Calculated properties

Crystal & Symmetry & Theory & Smallest direct gap from eigenvalue self-consistent GW0 [eV] \\
\hline
CoNbO$_4$ (cobalt niobium oxide) & C2/m, No. 12 & evGW0 from r2SCAN & 2.19 \\